Simulation summary

According to r2SCAN and r2SCAN+rVV10, sulvanite-type Cu3VTe4 (P-43m) has a frequency of the highest polar LO mode of 295 1/cm. At the r2SCAN+rVV10 and PBEsol+U level, NiPS4 (P-1) shows a frequency of the highest polar LO mode of 640 1/cm.